Calculated properties

According to HSE, gold at the silicon position in pyrite-type SiN2 (1-in-8 replacement) has a substitution energy E_sub of 8.88 eV. At the r²SCAN level, tungsten at the tin position in chalcopyrite-type zinc tin diphosphide (1-in-8 replacement) shows a substitution energy E_sub of 1.69 eV. According to r²SCAN, Hf substituting for Y in Y2CoIn8 (Cmmm) (1 in 6) has a substitution energy E_sub of 1.62 eV. According to N12, calcium at the strontium position in SrAl4O7 (strontium dialuminate) (C2/c) (1-in-4 replacement) (remark: doubtful: it includes the strain energy of another functional's geometry) has a substitution energy E_sub of 0.13 eV. At the PBEsol+D3(BJ) level, selenium at the tellurium position in K2RbTeH (P4/mmm) (1-in-8 replacement) (remark: doubtful: it includes the strain energy of another functional's geometry) shows a substitution energy E_sub of 0.02 eV. According to TM, F substituting for S in rock-salt ScS (Fm-3m) (1 in 16) (remark: doubtful: it includes the strain energy of another functional's geometry) has a substitution energy E_sub of -0.39 eV. At the optPBE-vdW level, Se substituting for O (site 2 of 3) in Ba6O5F (C2/m) (1 in 15) (remark: doubtful: it includes the strain energy of another functional's geometry) shows a substitution energy E_sub of 2.74 eV. At the PET-OMAD-S (machine-learned potential) level, silicon at the indium position in InLa3O (R-3m) (1-in-7 replacement) shows a substitution energy E_sub of 0.16 eV. According to r²SCAN, oxygen at the nitrogen position in AlGaNP (Pmc21) (1-in-8 replacement) has a substitution energy E_sub of -1.79 eV. According to r²SCAN, mercury at the silver position (3-fold site) in Ag3RuCa2O6 (C2/m) (1-in-9 replacement) (remark: not the ground state) has a substitution energy E_sub of -0.07 eV. According to r²SCAN+SOC, Sb substituting for Te (next to 4 Ag and 2 Bi) in Ag3BiTe4 (C2/m) (1 in 12) (remark: doubtful: it includes the strain energy of another functional's geometry) has a substitution energy E_sub of 0.55 eV. At the r²SCAN level, tin at the antimony position (site 4 of 7) in AlGa5InSb7 (Cm) (1-in-21 replacement) (remark: doubtful) shows a substitution energy E_sub of 0.68 eV. At the GGA-PBEsol level, Sn substituting for Al in ScAgZnAl (F-43m) (1 in 8) shows a substitution energy E_sub of 0.43 eV. At the HSE level, V substituting for Ru in RuB2 (Pmmn) (1 in 8) (remark: doubtful: it includes the strain energy of another functional's geometry) shows a substitution energy E_sub of -0.89 eV. According to DFT-LDA, tungsten at the zinc position in ZnTe (zinc telluride) (P6422) (1-in-12 replacement) (remark: doubtful: it includes the strain energy of another functional's geometry) has a substitution energy E_sub of 4.70 eV. At the GGA-PBEsol level, lead at the platinum position (next to 11 Fe and 1 Mn) in Pt3Fe8Mn (P2/m) (1-in-6 replacement) (remark: not the ground state; doubtful) shows a substitution energy E_sub of 1.75 eV. According to SevenNet-l3i5 (machine-learned potential), tantalum at the iron position in L10 FeNi (1-in-16 replacement) has a substitution energy E_sub of -0.60 eV. According to HSE, Eu substituting for Sr (next to 12 Rh and 6 Zn) in Sr2Rh5Zn5 (Pmmm) (1 in 4) (remark: doubtful: it includes the strain energy of another functional's geometry) has a substitution energy E_sub of -0.11 eV. At the r²SCAN+rVV10 level, chromium at the gallium position (site 1 of 2) in γ-gallium monoselenide (1-in-14 replacement) shows a substitution energy E_sub of 1.67 eV. According to SevenNet-l3i5 (machine-learned potential), iron at the vanadium position in NiPtMoV (Pmmm) (1-in-8 replacement) has a substitution energy E_sub of 0.39 eV. At the r²SCAN level, Ir substituting for Si in cubic CaSiO3 perovskite (Pm-3m) (1 in 7) (remark: doubtful) shows a substitution energy E_sub of 8.00 eV. According to GGA-PBEsol, iridium at the cobalt position in CoSi (cobalt monosilicide) (P21/c) (1-in-16 replacement) has a substitution energy E_sub of 0.28 eV. At the MACE-MPA-0 (machine-learned potential) level, Se substituting for S in KNaS (Pnma) (1 in 8) shows a substitution energy E_sub of -0.03 eV. According to PET-OMat-S (machine-learned potential), osmium at the iron position in Fe4NbTi (F-43m) (1-in-16 replacement) has a substitution energy E_sub of -0.01 eV.